DFT results

r2SCAN+rVV10 run on HfAl2O5 with an amorphous structure, one Ne atom, guest stationary in the most stable position of one cell, its centre 2.25 Å from the nearest atom of the empty glass, nearest guest–host pair Ne–O at 2.41 Å (remark: a learned potential made the glass) finished: QTAIM charge of Ne = -0.05 e, Δr_max of the host atoms = 0.17 Å, deformation energy of the glass = 0.10 eV